Simulation summary

harmonic transition-state theory on optB88-vdW//rev-vdW-DF2 run on elementary step CF3CCHC(CF2)O* → CF2CCHC(CF2)O* + F* on the Al/Cu-terminated θ-CuAl2(101) surface (remark: the same calculation in rev-vdW-DF2 missed its lab check on barriers) finished: base-10 logarithm of the forward reaction rate constant in s⁻¹ at 200 °C = 10.2, base-10 logarithm of the forward reaction rate constant in s⁻¹ at 300 °C = 10.6, base-10 logarithm of the forward reaction rate constant in s⁻¹ at 400 °C = 10.9, lg(k_rev/s⁻¹) at 300 °C, site-normalised, unit coverages = -1.8
r2SCAN with semicore states run on non-crystalline In–Ga–Zn oxide with [In]:[Ga]:[Zn] = 2:1:1, O atom (bonded to 2 In, 1 Ga and 1 Zn at 1.95 to 2.30 Å) (the higher in coupling of 2 such), non-defective cell, melt-quench realization 8 (remark: such values missed their lab check; a learned potential made the glass) finished: ¹⁷O quadrupole coupling C_Q (eQV_zz/h) = -1.58 MHz
optB88-vdW//rev-vdW-DF2 run on Al(CH2CHCH2)(CH3) adsorbate on Ni2Al3(10-11), Al-terminated (remark: the same calculation in rev-vdW-DF2 missed its lab check) finished: E_f [reference phases: Al(s), CH4(g), H2(g)] = 2.02 eV
r2SCAN ΔSCF on r2SCAN+rVV10 geometries run on low-cristobalite SiO2 (101) facet terminated by single silanols at 4.9/nm², Cl atom (in C2H6ClO3Si; bonded to Si) of the adsorbed product of the step O-SiMe2Cl* + O3 → O-SiMeCl(OOOMe)* (earlier: SiMe2Cl2 binds at O-H and loses Cl as HCl), coverage = 0.61/nm2 (remark: not checked against measurements; the product may have lower forms) finished: core-level Cl 2p3/2 binding-energy shift (relative to Cl bonded to Si in gaseous SiMe2Cl2) = -0.24 eV, initial-state part of the Cl 2p3/2 shift (relative to Cl bonded to Si in gaseous SiMe2Cl2) = 0.40 eV, final-state (screening) part of the Cl 2p3/2 shift (relative to Cl bonded to Si in gaseous SiMe2Cl2) = -0.64 eV